| formula | case | functional | remark | result |
|---|---|---|---|---|
| α-quartz SiO2(10-10) with 7.6 vicinal silanols per nm² | N atom (in C2H8N, which has no bond to the surface; bonded to 2 H and 2 C; donating 2 H bonds to O) of reacted HNMe2 (turned into C2H8N (with H from the slab, with no bond to the surface)), coverage 0.76 per nm² | HSE06 ΔSCF on r2SCAN+rVV10 geometries | not checked against measurements; other products may be lower | N 1s core-level shift relative to N bonded to H and 2 C in gas-phase HNMe2 2.29 eV |
| a Si dangling bond (backed by two Ge and one O) near the interface of HfO2/SiO2 on Si0.75Ge0.25(001) strained to Si | 0.4 Å into the Si0.75Ge0.25 from interface 4, the lower (001) face of Si0.75Ge0.25 against SiO2, total charge 0, reaction: Si• + HF → Si-F + H | r2SCAN+rVV10 | one path at one site in one model; the released atom ends up bonded, not free; an end point may not be fully relaxed; not checked against measurements | final-state energy relative to the isolated neutral dangling bond and gas-phase HF -2.14 eV |
| amorphous mixed oxide of indium, gallium and zinc in the atomic proportions 1:3:2 | O atom (neighbours Ga at 1.85 Å (which has 4 O), Zn at 1.93 Å (4 O), In at 2.12 Å (4 O); 2.63 Å from the defect) at an O vacancy (charge +2; the missing O was bonded to 2 Ga; nearest metals Ga at 1.6 Å, Ga at 2.7 Å, Zn at 2.8 Å, Ga at 3.1 Å and In at 3.5 Å) | r2SCAN with half a core hole | such values missed their lab check; a learned potential made the glass; includes a lasting rearrangement of the glass | shift in the O K-edge absorption threshold with respect to the same atom without the defect -0.16 eV; shift in the center of gravity of the O K-edge absorption relative to the same atom without the defect -0.20 eV |
| Zn_Al defect near the interface between amorphous Al2O3 and the amorphous In3GaZn2O8 beneath it | 0.7 Å into the amorphous Al2O3 from interface 2, at a site bonded to 5 O, Fermi level at the VBM of amorphous In3GaZn2O8, against hcp Zn and fcc Al | HISS | one site in one model; a hybrid's energy for a metal is a doubtful reference; not checked against measurements | E^f (q = 0) 6.37 eV; E^f (q = -1) 6.77 eV |
| CH3O on the Ru(0001) surface at a hexafluoroacetylacetonate precoverage of 1.3 nm⁻² | 1.59 nm² cell, hfac: hexafluoroacetylacetonate | rev-vdW-DF2 | this method missed its lab check on clean surfaces; the clean surface's cell may differ in width | shift in adsorption energy vs. the clean surface (positive if weaker) -0.20 eV |
| tetragonal (P42/nmc) Hf0.5Zr0.5O2 with Mg on 6.25% of the cation sites and compensating vacancies on 3.12% of the O sites | clamped to the polar phase's (111) plane at -2% biaxial strain, in its own lowest orientation, one quasi-random Hf15Zr15Mg2O62 cell | r2SCAN+rVV10 | this method missed its lab check; the tetragonal cell is distorted, and is tetragonal only on average | mean static k value at fixed strain 35.2; strain-clamped static relative permittivity normal to the film, c axis at about 55° to the normal 28.3; smallest eigenvalue of the static ε_r tensor at zero strain change 20.1; middle eigenvalue of the static dielectric tensor at fixed strain 29.9; ε_max^S (static, largest principal value) 55.7 |
| rock-salt magnesium oxide | nearest-neighbor Ga(Mg)–Li(Mg) pair, charge +1, spin 1/2, about Cs symmetry, nucleus: Ga with 6 O at 1.99 to 2.06 Å, part of the defect, 3.61 Å from the atom with the most spin | DD-PBE0 on HSE06 geometries | HSE06, which gave the structure, may spread the hole too far; the isotropic part lacks core polarization | isotropic hyperfine parameter a(⁶⁹Ga) -2.98 MHz; dipolar hyperfine coupling T(⁶⁹Ga) (A∥ = A_iso + 2T) 0.36 MHz |
| beta-gallium(III) oxide | Sr(Ga) center, charge +1, spin 1, on the Ga site with 6 O at a mean 2.00 Å, about Cs symmetry, nucleus: O with 2 Ga at 1.89 to 2.07 Å and 1 Sr at 2.39 Å, with the most spin, mean of 2 alike | HSE | a lower, rearranged state exists | PAW-sphere p spin population of the atom 0.517 electrons |
| reaction Ni(acac)2* → Ni(CH3C(O)CC(CH3)O)(acac)* + H* on Al/Ni-terminated NiAl(110) precovered with 1.2 acac per nm² | 1.64 nm² cell, acac: acetylacetonate | harmonic transition-state theory on optB88-vdW//rev-vdW-DF2 | the same calculation in rev-vdW-DF2 missed its lab check on clean surfaces' barriers; the barrier may be far too high, as the path may not begin at the reactant's lowest pose; may be too fast, as any rise to the separated fragments isn't counted | log₁₀ of the forward rate constant k_f (s⁻¹) at 200 °C -8.3; log₁₀ of the forward rate constant k_f (s⁻¹) at 300 °C -4.7; log₁₀ of the forward rate constant k_f (s⁻¹) at 400 °C -2.1 |
| bare Cu2O(111) slab | etch step CF4(g) → CF3 (near the surface, with no covalent bond to it) + F (on 1 Cu), with the surface's Cu-Cu and Cu-Cu formed (CF4 breaking its C-F bond), 1.24 nm² cell | HSE06-D3(BJ)//r2SCAN+rVV10 | the surface is metastable, as it has a lower form | theoretical initial thin-slab band gap including surface states 2.05 eV; slab HOMO energy vs. vacuum before the reaction step -5.84 eV; slab LUMO energy vs. vacuum before the reaction step -3.79 eV |
| near-interface indium dangling bond (backed by two phosphorus atoms and one oxygen atom) in a stack of Al2O3 on indium-terminated InP(001) | 0.5 Å into the InP from interface 1, the upper cation-terminated (001) face of InP against Al2O3, total charge 0, reaction: In• + HCl → In-Cl + H | HSE | one path at one site in one model; the released atom ends up bonded, not free; not checked against measurements | energy of the initial state with respect to the neutral dangling bond plus free HCl 0.06 eV |
| insertion reaction SiHCl3 + SiHCl → SiH2ClSiCl3 in the gas phase | - | ωB97M-V//ωB97X-D3(BJ) | - | molar reaction enthalpy Δ_rH at T = 298 K -173.9 kJ mol⁻¹; molar Gibbs energy change on reaction at 100 °C and a pressure of 1 bar -113.4 kJ mol⁻¹; molar Gibbs energy change on reaction at 200 °C and a pressure of 1 bar -96.3 kJ mol⁻¹; molar Gibbs energy change on reaction at 300 °C and a pressure of 1 bar -79.4 kJ mol⁻¹; molar Gibbs energy change on reaction at 400 °C and a pressure of 1 bar -62.5 kJ mol⁻¹ |
| the reaction Ir(chd)* → Ir* + chd* on Ir(100) | chd: 1,3-cyclohexadiene | harmonic transition-state theory on RPBE//rev-vdW-DF2 | the barrier may be too low, as DFT didn't follow the whole path; the saddle is mainly another motion than the bond's breaking | log₁₀ of the forward rate constant k_f (s⁻¹) at 200 °C -4.5; log₁₀ of the forward rate constant k_f (s⁻¹) at 300 °C -1.6; log₁₀ of the forward rate constant k_f (s⁻¹) at 400 °C 0.5; lg(k_rev/s⁻¹) at 300 °C, site-normalised, unit coverages 3.7 |
| initially clean GaAs(110) after adsorption of 3.0 Br atoms per nm² | 1.35 nm² cell | HSE06//r2SCAN+rVV10 | a rebuilt layer, which a real surface needn't reach; r2SCAN+rVV10 missed its lab check on level shifts | vacuum potential energy step change from the unmodified surface, relative to the deep-slab potential 0.81 eV |
| reaction of NiCl2 with HBr to form NiBrCl and HCl in the gas phase | - | ωB97X-D3(BJ) | - | length of the reacting Ni–Cl bond in the first reactant 2.07 angstrom; MBO(Ni–Cl) for the reacting bond in the first reactant 1.15; Hirshfeld stockholder charge of the first reactant's nickel atom 0.41 e; reacting H-Br bond distance in reactant 2 1.42 angstrom; Mayer bond order of the reacting H-Br bond in the second reactant 0.99 |
| *BH2Cl → *BH2 + *Cl over Rh(100) | - | rev-vdW-DF2 | this method missed its lab check | activation energy from the adsorbed reactant 0.02 eV; E_a,app (from the gas-phase reactant) -2.17 eV |
| net deposition reaction 5 Ti(C6H6)2(gas) + 2 Si2Cl6(gas) + 6 H2(gas) = Ti5Si4(solid) + 10 C6H6(gas) + 12 HCl(gas) | - | ωB97M(2) with measured sublimation enthalpies and rev-vdW-DF2's formation energy of the solid | the same calculation in ωB97M-V missed its lab check | ΔH(298 K) of reaction 1.08 eV |
| Hf(NMe2)4 adsorbed on Ge(111), with one Cl on each top Ge atom | coverage 0.80 per nm², intact | r2SCAN+rVV10 | the gap nearly closes, so it's sensitive to the cell and method | shortest nonbonded distance from N of the adsorbed species to Cl of the substrate surface 3.17 angstrom; largest change in Hf-N bond length on adsorption 0.011 angstrom |
| gaseous CoHCl | name: chlorohydridocobalt | G0W0@ωB97X-D3(BJ)//ωB97X-D3(BJ) | not checked against measurements | BE of occupied level 7 (levels counted from the highest, degeneracies grouped) 12.6 eV; BE of occupied level 8 (levels counted from the highest, degeneracies grouped) 13.5 eV; BE of occupied level 9 (levels counted from the highest, degeneracies grouped) 14.4 eV; BE of occupied level 10 (levels counted from the highest, degeneracies grouped) 15.4 eV; BE of occupied level 11 (levels counted from the highest, degeneracies grouped) 15.8 eV; BE of occupied level 12 (levels counted from the highest, degeneracies grouped) 24.2 eV |
| hydroxylated (001) face of monoclinic-phase HfO2 bearing 7.6 bridging OH groups per square nanometer | F atom (bonded to Mo; F-Mo 1.85 Å; one of 3 alike) of intact adsorbed MoF6, coverage 0.95 per nm² | r2SCAN ΔSCF on r2SCAN+rVV10 geometries | its lab check passed, but had no case like this; at best metastable, as a reacted form is lower; less sure, as electrons probably drifted into a level that the hole pulls down | binding energy E_b of the fluorine 1s level with respect to the vacuum level of the surface without adsorbates (calibrated to one measured line) 689.57 eV |
| free-standing (001) slab of monoclinic (P21/c) ZrO2 with 6 cation layers | 2×1 cell, bare, doped with 2 N for O and 1 O vacancy per 54 Å² cell, dopants in the outermost cation layer | one-shot HSE06 on r2SCAN+rVV10 orbitals and geometries | not checked against measurements | reaction energy for N doping by NH3 with H2O given off 2.475 eV per N |
| hydroxylated α-Al2O3(0001) (15.3 bridging OH nm⁻²) | reaction O-H* + Ta(NtBu)(NMe2)3 → O-Ta(NtBu)(NMe2)2* + HNMe2 (first ligand exchange), 1.37 nm² cell | RPBE//r2SCAN+rVV10 | not checked against measurements | adsorption energy E_ads of the reactant (negative = exothermic) 1.20 eV; net energy change from isolated reactants to isolated products at the most favorable site examined 0.12 eV; energy change on going from infinitely separated reactants to surface-bound products, before any desorb 1.90 eV |
| a Si dangling bond (backed by three C) near the interface of Al2O3 on 4H-SiC(0001) | 0.8 Å into the 4H-SiC from interface 1, the Si face, (0001), of 4H-SiC against Al2O3, total charge 0, reaction: Si• + HCl → Si-Cl + H | LC-ωPBE | one path at one site in one model; the start was held apart, and is no minimum; the path dips below its end; not checked against measurements | reaction energy -0.87 eV |
| a-Ga-Zn-O (cation ratio Ga:Zn = 1:2) | O atom (bonded to 2 Ga and 1 Zn; 2.99 Å from the defect) at an O vacancy holding one H (charge +1; as H on metal; the missing O was bonded to 1 Ga and 3 Zn; nearest metals Ga at 1.8 Å, Zn at 2.3 Å, Zn at 2.4 Å, Zn at 2.5 Å and Zn at 3.6 Å) | r²SCAN | not checked against measurements; a learned potential made the glass; without the cell's charged background, about 0.2 eV higher per unit of positive charge; with the core hole its sign may differ | initial-state contribution to the O 1s binding energy shift from the average over O atoms in the defect-free film 0.42 eV; initial-state oxygen 1s core-electron binding energy minus that of the same atom without the defect -0.10 eV |